Simulation summary

ordered Mg$_{0.4}$Cd$_{0.2}$Zn$_{0.4}$O [R3m, no. 160], +3% uniaxial strain along [0001], other dimensions held by PET-OMAD-S (machine-learned potential) → energy relative to the unstrained cell 7.430 meV/atom, uniaxial stress, positive in tension 6.328 GPa